Computed values

| compound | system | method | r(Cl-Zn) at the TS, bond formed [Å] | r(Si-F) at the TS, bond formed [Å] | silicon-chlorine distance in the transition-state geometry, for the bond that breaks [Å] | F-Zn distance at the transition state, a bond that the reaction breaks, shorter of two [Å] | F-Zn distance at the transition state, a bond that the reaction breaks, longer of two [Å] | lower limit of the imaginary vibrational frequency at the transition state [1/cm] |
|---|---|---|---|---|---|---|---|---|
| ZnF2 (110) with one ZnF2 unit added | ligand transfer F* + SiCl4 → Cl* + SiFCl3, which hands Cl to the added Zn atom (originally bonded to 5 F), 1.65 nm^2 surface supercell | r2SCAN+rVV10 | 2.42 | 2.31 | 2.13 | 1.95 | 2.01 | 80 |